First-principles data

formula, case, method, remark, min. recoil energy required for ejection [eV], threshold recoil energy divided by the unrelaxed removal energy
clean Si(100)-p(2×2) buckled-dimer surface after addition of 3.4 HCl per nm², "recoil ejection of Cl from the surface, kick along the outward normal to the Cl atom, which has 1 Cl-Si bond to the surface and is outermost, 1.18 nm² cell at 0 K", r2SCAN molecular dynamics, this method missed its lab check on differences between elements' cohesive energies, 4.98, 1.21